Compound & Space group & Case & Theory & DOS near E$_{F}$ (about ±0.4 eV) [states/eV per atom] \\
\hline
Zr$_{2}$Sn & #62 & neutral Zr vacancy (VZr) (site 1 of 2), supercell of 24 atoms & v2-sregTM & 0.892 \\
LuPtSn & #157 & neutral Sn antisite on the Pt site (SnPt) (next to 3 Lu and 6 Sn), supercell of 27 atoms & HISS & 0.223 \\